Computed values

With transition-state theory on optB88-vdW//r2SCAN+rVV10, we obtain for the reaction Mo(PhEt)2 → Mo(PhEt)* + PhEt (Mo(PhEt)2 = bis(ethylbenzene)molybdenum) on amorphous WO3, OH coverage 4.1 nm⁻² (native WOx model) (in-plane cell area 1.46 nm², pressure of the gas 10 Pa) (remark: r2SCAN+rVV10 missed its lab check on sticking probabilities; a lower path may exist; an upper limit; from a constrained structure, not a true saddle; its electronic state is in doubt; one patch of a glass that a learned potential made; with estimated vibrations) a log10 of the reactive sticking probability at 250 °C of -0.1.

With r2SCAN+rVV10, we obtain for the reaction HfCp(NMe2)3 → C11H22HfN3* + H* (by C-H scission; HfCp(NMe2)3 = (cyclopentadienyl)tris(dimethylamido)hafnium) on bare Ir(111) (1.02 nm² cell) (remark: crowded by its periodic images) a Bader charge on the reacting Ir atom in the transition state of 0.05 e, a Bader charge on the reacting C atom in the transition state of -0.36 e and a Bader charge on the reacting H atom in the transition state of 0.03 e.

Calculations on the reaction Ge-H* + B2H6 → Ge-B2H5* + H2 on Ge(100)-(2×1):H with one H per dimer atom (in-plane cell area 1.28 nm², pressure of the gas 10 Pa) with transition-state theory on r2SCAN+rVV10 (remark: not checked against measurements; other bonds change too) yield a log10 of the prefactor of desorption of the gaseous product in s⁻¹ at 250 °C of 12.0 and a log10 of the desorption rate constant of the gaseous product in s⁻¹ at 250 °C of 12.4.

With transition-state theory on rev-vdW-DF2//r2SCAN+rVV10, we obtain for the reaction [C5H4N]* + Mo(cht)(CO)3 → [C5H4N]Mo(cht)(CO)2* + CO (Mo(cht)(CO)3 = tricarbonyl(cycloheptatriene)molybdenum) at a full inhibitor layer of pyridine (bound by pyridine → C5H4N* + ½ H2; 4.5 per nm²), less one molecule per cell, on pristine TiN(100) (in-plane cell area 1.78 nm², pressure of the gas 10 Pa) (remark: not checked against measurements; a spectator ligand has slipped on or left its metal; its electronic state is in doubt; with estimated vibrations) a log10 k_fwd (k_fwd in s⁻¹, adsorbed reactant) at 250 °C of -17.2.

Calculations on MoCl5 adsorbed on a full inhibitor layer of FC6H4NH2 (bound by FC6H4NH2 + OH* → C6H5NF* + H2O; 3.6 per nm²), less one molecule per cell, on amorphous Al2O3 with 7.2 OH per nm² (1.11 nm² cell) with rev-vdW-DF2//r2SCAN+rVV10 (remark: not checked against measurements; includes a rearrangement of the surface; one patch of a glass that a learned potential made; the slab has a lower form) yield a ΔE_ads for the molecularly adsorbed state (negative = stable) of -0.83 eV.

With HSE06-D3(BJ)//r2SCAN+rVV10, we obtain for the reaction N-H* + MoO2Cl2 → N-MoO2Cl* + HCl on Si(100)(2×1) saturated with one NH2/H pair per dimer (all NH2 on one side of the row) (1.18 nm² supercell) (remark: not checked against measurements) an energy of the separated products relative to the separated reactants of -0.22 eV.

Calculations on the reaction HfCl4 → HfCl3* + Cl* at a full inhibitor layer of 1,3-diisopropylimidazol-2-ylidene (bound by IiPr → IiPr*; 1.3 per nm²), less one molecule per cell, on clean copper (111) surface (in-plane cell area 1.48 nm², pressure of the gas 10 Pa) with transition-state theory on r2SCAN+rVV10 (remark: not checked against measurements; with estimated vibrations) yield an Arrhenius activation energy of the reaction from the adsorbed state at 250 °C of 0.24 eV, a log10 of the frequency factor for reaction of the adsorbed molecule in s⁻¹ at 250 °C of 13.1, a log10 k_fwd (k_fwd in s⁻¹, adsorbed reactant) at 250 °C of 10.8, a decadic logarithm of the reverse reaction rate constant, k in s⁻¹, at 250 °C of 11.2 and a log10 of the forward rate per site in s⁻¹ at 250 °C, ignoring the reverse reaction of 4.1.

Calculations on the reaction AlMe2(OiPr) → C5H12AlO* + H* (by C-H scission; AlMe2(OiPr) = isopropoxodimethylaluminium) on native-oxide model for ruthenium consisting of a disordered RuO2 layer on Ru(0001) with 3.8 OH per square nanometre (1.57 nm² supercell) with optB88-vdW//r2SCAN+rVV10 (remark: r2SCAN+rVV10 missed its lab check on barriers; a lower, reacted state exists; its electronic state is in doubt; one patch of a glass that a learned potential made; other bonds change too; the adsorbed molecule has a nearly broken bond; the reference surface relaxed to a lower form) yield an activation barrier from the adsorbed state of 2.01 eV.

With r2SCAN+rVV10, we obtain for the reaction [C6H5N]* + Hf(NMe2)4 → NMe2* + [C6H5N]Hf(NMe2)3 (Hf(NMe2)4 = tetrakis(dimethylamido)hafnium) at a full inhibitor layer of aniline (bound by aniline → C6H6N* + ½ H2; 4.0 per nm²), less one molecule per cell, on Ru(0001)-(2×2)-O (0.25 ML, hcp sites) (1.76 nm² supercell) a Bader charge on the reacting Ru atom in the transition state of 0.41 e and a Bader charge on the reacting Hf atom in the transition state of 2.50 e.

Calculations on the reaction Ru(tmm)(CO)3 → Ru(tmm)(CO)2* + CO (Ru(tmm)(CO)3 = tricarbonyl(trimethylenemethane)ruthenium) on bare amorphous HfO2 (1.19 nm² cell, gas at 10 Pa) with transition-state theory on HSE06-D3(BJ)//r2SCAN+rVV10 (remark: not checked against measurements; one patch of a glass that a learned potential made) yield an activation energy from the local Arrhenius slope for gaseous product desorption at 250 °C of 0.22 eV and a log10 of the desorption rate constant of the gaseous product in s⁻¹ at 250 °C of 12.9.

With transition-state theory on HSE06-D3(BJ)//r2SCAN+rVV10, we obtain for the reaction N-H* + Ru(C6H6)(chd) → N-Ru(C6H6)(chd·H)* (Ru(C6H6)(chd) = (benzene)(1,3-cyclohexadiene)ruthenium) on β-Si3N4(0001) with 6.0 OH and 6.0 NH per nm² (1.50 nm² cell, gas at 10 Pa) (remark: r2SCAN+rVV10 missed its lab check on sticking probabilities; a higher saddle may lie on the way; a lower path may exist; a spin crossing wasn't calculated; other bonds change too; the path runs on past a lower product; the product can fall back, so it assumes a further step that takes 1 s; the saddle may be that of another motion; the slab has a lower form; with estimated vibrations) a log10(r_net / s⁻¹) per site at 150 °C, competing reactions neglected of -38.0, a log10(r_net / s⁻¹) per site at 250 °C, competing reactions neglected of -33.6, a log10(r_net / s⁻¹) per site at 350 °C, competing reactions neglected of -30.5 and a log10(r_net / s⁻¹) per site at 450 °C, competing reactions neglected of -28.3.

With ωB97M-V//r2SCAN+rVV10, we obtain for the reaction Ru(tmm)(CO)3 → RuC7H6O3* (in which the surface's O-H bond parts; Ru(tmm)(CO)3 = tricarbonyl(trimethylenemethane)ruthenium) at a full inhibitor layer of butanethiol (bound by BuSH + OH* → C4H9S* + H2O; 5.8 per nm²), less one molecule per cell, on hydroxylated hexagonal La2O3(0001) (10.0 OH/nm²) (1.20 nm² supercell) (remark: not checked against measurements; other bonds change too; the slab has a lower form; the surface has many forms, and lower ones may exist) a reaction energy before product desorption, relative to the separated reactants of 1.54 eV.

With transition-state theory on r2SCAN+rVV10, we obtain for the reaction MoCl5 → MoCl4* + Cl* at a full inhibitor layer of (dimethylamino)dimethyl(3,3,3-trifluoropropyl)silane (bound by SiMe2(C2H4CF3)(NMe2) → SiC7H15NF3* + ½ H2; 2.0 per nm²) on clean molybdenum (110) surface (in-plane cell area 1.54 nm², pressure of the gas 10 Pa) (remark: not checked against measurements; from a constrained structure, not a true saddle; other bonds change too; the adsorbed precursor is ionized, so this holds only at about one per cell; the top may be a constrained point on the way into the layer; with estimated vibrations) a log10(r_net / s⁻¹) per site at 250 °C, competing reactions neglected of 2.9, a log10(r_net / s⁻¹) per site at 400 °C, competing reactions neglected of 4.0 and a log10(r_net / s⁻¹) per site at 550 °C, competing reactions neglected of 4.0.

Calculations on HfCl4 adsorbed on a full inhibitor layer of butanethiol (bound by BuSH → C4H9S* + ½ H2; 7.0 per nm²) on clean rhodium (111) surface (0.99 nm² supercell) with optB88-vdW//r2SCAN+rVV10 (remark: not checked against measurements; its electronic state is in doubt; r2SCAN+rVV10's magnetism here may be an artefact) yield a ΔE_ads for the molecularly adsorbed state (negative = stable) of -0.38 eV.

Calculations on the reaction MoF6 → MoF5* + F* on GaN(0001) with 0.75 ML OH + 0.25 ML H2O on the surface Ga atoms (in-plane cell area 1.05 nm², pressure of the gas 10 Pa) with transition-state theory on HSE06-D3(BJ)//r2SCAN+rVV10 (remark: r2SCAN+rVV10 missed its lab check on sticking probabilities; includes a surface proton's move; other bonds change too; the polar slab has an unscreened field; the product can fall back, so it assumes a further step that takes 1 s; the saddle may be that of another motion; the slab has a lower form; with estimated vibrations) yield a log10(r_net / s⁻¹) per site at 150 °C, competing reactions neglected of -2.7, a log10(r_net / s⁻¹) per site at 250 °C, competing reactions neglected of 0.4, a log10(r_net / s⁻¹) per site at 350 °C, competing reactions neglected of 0.8 and a log10(r_net / s⁻¹) per site at 450 °C, competing reactions neglected of -0.9.

Calculations on the reaction [C3H4F3S]* + HfCl4 → Cl* + [C3H4F3S]HfCl3 at a full inhibitor layer of CF3C2H4SH (bound by CF3C2H4SH → C3H4SF3* + ½ H2; 6.1 per nm²), less one molecule per cell, on clean tungsten (110) surface (1.48 nm² supercell) with r2SCAN+rVV10 (remark: not checked against measurements; the reference layer relaxed to a lower form) yield a reaction energy before product desorption, relative to the separated reactants of 0.01 eV and an energy of the separated products relative to the separated reactants of 1.65 eV.

Calculations on tetrakis(ethylmethylamido)hafnium adsorbed on 4H-SiC(0001), with one H on each top Si atom (1.56 nm² cell) with r2SCAN+rVV10 (remark: on the hexagonally stacked one of this polytype's two terraces) yield a Δμ per cell on adsorption (positive for positive end outward) of 0.08 e Å, a zero-point correction to the adsorption energy, ΔE_ZPE of 0.01 eV and an entropy of adsorption in the harmonic approximation at 250 °C and 1 bar of -212 J/(mol K).

Calculations on H2 adsorbed on a-TiO2 (4.1 OH/nm²) bearing O-Ru(EtCp)* formed by O-H* + Ru(EtCp)(NC4H4) → O-Ru(EtCp)* + C4H4NH (1.46 nm² supercell) with HSE06-D3(BJ)//r2SCAN+rVV10 (remark: not checked against measurements; one patch of a glass that a learned potential made) yield a ΔE_ads for the molecularly adsorbed state (negative = stable) of -0.29 eV.

With optB88-vdW//r2SCAN+rVV10, we obtain for the reaction O-[C5H10F3Si]* + MoO2Cl2 → O-MoOCl2(O[C5H10F3Si])* at a full inhibitor layer of (dimethylamino)dimethyl(3,3,3-trifluoropropyl)silane (bound by SiMe2(C2H4CF3)(NMe2) + H* → SiC5H10F3* + C2H7N; 2.1 per nm²) on amorphous SiO2 with 4.1 OH per nm² (1.45 nm² cell) (remark: not checked against measurements; an unconfirmed saddle; one patch of a glass that a learned potential made; the slab has a lower form) an E_TS relative to the separated reactants of 1.25 eV and an activation barrier from the adsorbed state of 1.92 eV.

Calculations on the reaction RuCp2 → Ru(C5H5)* + C5H5* (RuCp2 = bis(cyclopentadienyl)ruthenium) on a-MoO3 surface (4.1 OH nm⁻²) representing the native oxide of molybdenum (1.46 nm² supercell) with r2SCAN+rVV10 (remark: one patch of a glass that a learned potential made; the saddle covers only part of the step) yield a d_TS(Ru–O) of the bond formed in the reaction of 2.11 Å, a d_TS(C–Mo) of the bond formed in the reaction of 2.36 Å, a smallest of the 5 scissile ruthenium–carbon bond distances at the transition state of 2.83 Å, a longest ruthenium–carbon distance in the transition state among the 5 such bonds broken in the reaction of 3.97 Å and a lower bound on the imaginary frequency along the reaction coordinate at the transition state of 58 cm⁻¹.

With transition-state theory on r2SCAN+rVV10, we obtain for HfCl4 adsorbed on a full inhibitor layer of butanal (bound by butanal → C4H7O* + ½ H2; 5.4 per nm²) on clean platinum (111) surface (in-plane cell area 1.67 nm², pressure of the gas 10 Pa) (remark: not checked against measurements; the adsorbed precursor has a lower state, perhaps behind a barrier; the reference layer relaxed to a lower form; with estimated vibrations) a log10 of the equilibrium fractional coverage by the intact molecule at 250 °C, ignoring reactions of -9.6.

Calculations on the reaction O-H* + Ru(cymene)(chd) → O-Ru(chd)(cymene·H)* (Ru(cymene)(chd) = (1,3-cyclohexadiene)(p-cymene)ruthenium) on (0001) surface of wurtzite CoO bearing 5.7 bridging OH groups per square nanometre, representing cobalt native oxide (in-plane cell area 1.40 nm², pressure of the gas 10 Pa) with transition-state theory on HSE06-D3(BJ)//r2SCAN+rVV10 (remark: r2SCAN+rVV10 missed its lab check on sticking probabilities; a lower path may exist; with estimated vibrations) yield a log10 k_fwd (k_fwd in s⁻¹, adsorbed reactant) at 250 °C of -8.5.

With transition-state theory on r2SCAN+rVV10, we obtain for MoCl5 adsorbed on a full inhibitor layer of ethanol (bound by EtOH + OH* → C2H5O* + H2O; 4.7 per nm²), less one molecule per cell, on amorphous Ta2O5 surface with an OH density of 4.7 nm⁻² (1.27 nm² supercell) (remark: not checked against measurements; it binds more strongly between the inhibitors; one patch of a glass that a learned potential made; rates may be too high at low temperature; the slab has a lower form; with estimated vibrations) a log₁₀ of the Arrhenius prefactor for desorption of the intact molecule, in s⁻¹, at 400 °C of 16.3, a decadic logarithm of the molecular desorption rate constant in s⁻¹ at 250 °C of 5.6, a decadic logarithm of the molecular desorption rate constant in s⁻¹ at 400 °C of 8.0 and a decadic logarithm of the molecular desorption rate constant in s⁻¹ at 550 °C of 9.5.

With transition-state theory on rev-vdW-DF2//r2SCAN+rVV10, we obtain for the reaction Si-H* + SiH3Cl → Si-SiH3* + HCl on hydrogen-passivated Si0.5Ge0.5(100)-(2×1) surface with a single H on every dimer atom (in-plane cell area 1.22 nm², pressure of the gas 10 Pa) (remark: this method missed its lab check on sticking probabilities; one random arrangement of the alloy; with estimated vibrations) a log10 k_fwd (k_fwd in s⁻¹, adsorbed reactant) at 250 °C of -3.1.